Simulation summary

1. Ti3CN2 (C2/m): DFT-LDA (remark: doubtful: it includes the strain energy of another functional's geometry) formation energy -1.84 eV per atom
2. Ge7Si (Cmm2): DFT (PBEsol) theoretical gap between filled and empty levels 0.000 eV
3. HfTiZr2O8 (I-42m), point defect O_{i}^×, 24-atom supercell, referenced to the pure elements: LAK (remark: doubtful: it includes the strain energy of another functional's geometry) formation energy 2.27 eV
4. InGaS2 (P6_3mc): SevenNet-0+D3(BJ) (machine-learned potential) shear modulus (Hill average) 14.20 GPa, Young's modulus (Hill average) 37.33 GPa, elastic constant C11 82.78 GPa, elastic constant C12 37.14 GPa, elastic constant C13 10.24 GPa, elastic constant C33 44.96 GPa
5. BaGe3 (10-11) (P6_3/mmc), thickness t = 11.5 Å: DFT (PBE) (remark: doubtful: it includes the strain energy of another functional's geometry) surface energy 0.41 J/m²
6. Cd2SeS (P-4m2): Stillinger-Weber (force field) highest zone-centre vibration of the computed cell 368.1 cm⁻¹, energy of mixing from CdS and CdSe in the F-43m structure 5.056 meV/atom
7. NiCo3Si8 (Cmmm): DFT (PBEsol) density of states within about 0.4 eV of the Fermi level 0.255 states/eV per atom
8. Cs4Na3LiSi2O8 (P1): MACE-MPA-0 (machine-learned potential) shear modulus (Hill average) 10.35 GPa, Young's modulus (Hill average) 27.75 GPa, highest zone-centre vibration of the computed cell 891.0 cm⁻¹, Poisson's ratio (Hill average) 0.340, longitudinal speed of sound in a polycrystal 3.295 km/s, transverse speed of sound in a polycrystal 1.622 km/s
9. PtZnGa2Al2 (R3m): SevenNet-l3i5 (machine-learned potential) (remark: without LO-TO splitting) highest zone-center phonon frequency 263 cm⁻¹
10. NaNCO (11-20) (R3m), thickness t = 5.2 Å: r2SCAN+rVV10 (remark: doubtful: it includes the strain energy of another functional's geometry) surface energy 0.35 J/m²
11. SiGe (C2/m), (001) surface, 13.4 Å film, hydrogen-capped: PBE0@PBE theoretical band gap 2.26 eV [measured: Si0.5Ge0.5 (alloy, amorphous): optical gap 1.43 eV (film, hydrogenated a-Si,Ge:H, about 50 at.% Ge, magnetron sputtered, Tauc plot)]
12. Sn2WCrS8 (Pmm2), ultrathin sheet, 1L nanosheet: r2SCAN meta-GGA (remark: doubtful) work function 3.90 eV